Task: estimate the PBE result for the (11$\bar{2}$0) surface plane of rhombohedral ScAgS$_2$ (space group R3m) (slab thickness = 7.4 Å) (remark: doubtful: it includes the strain energy of another functional's geometry).
Answer: surface formation energy 0.46 J/m²

As measured, the (110) surface of InP (F-43m) has a surface energy of 0.86 J/m² ((110) face, fracture surface energy).
Q: What does LDA give for the (110) surface of zinc-blende InP (space group F-43m) (4.2 Å film) (remark: doubtful: it includes the strain energy of another functional's geometry)?
A: The surface formation energy is 0.69 J/m².